Simulation summary

formula	space group	system	theory	shortest Mo–O bond length, q = -2 [Å]	magnitude of the Mo displacement from its lattice site for defect charge -2 [Å]
cubic Sc2O3	Ia-3	Mo on Sc's site, on the 8a site with 6 O neighbours at a mean 2.12 Å	DFT (r2SCAN)	2.18	0.31